Crystal  Symmetry  Theory  Remark  Formation energy referenced to the P-4m2 phases of GaAlBi2 and GaAlAs2 [meV atom⁻¹]
Ga2Al2Bi3As  Fmm2  DFT-r2SCAN  doubtful: it includes the strain energy of another functional's geometry  28.15